First-principles data

| compound | symmetry | method | compression modulus [GPa] |
|---|---|---|---|
| Ti-Nb-Pt-Al compound TiNbPtAl5 | Pmm2 | GGA-PBEsol | 137 |
| Ga2TeSe | R3m | rev-vdW-DF2 | 27 |
| Cs2TeF4Cl2 | I4/mmm | PET-MAD-S 1.6 (machine-learned potential) | 15 |
| Au2Ag | Immm | r²SCAN | 137 |
| lead cadmium tin selenide (Pb2CdSnSe4) | R-3m | GGA-PBEsol | 58 |
| Zr2Nb2CB3 | Cmmm | GGA-PBEsol | 223 |
| cobalt germanide (CoGe4) | Ccce | GGA-PBEsol | 93 |
| Sr-Cu-Ag compound Sr2CuAg | P4/mmm | PET-OMAD-S (machine-learned potential) | 32 |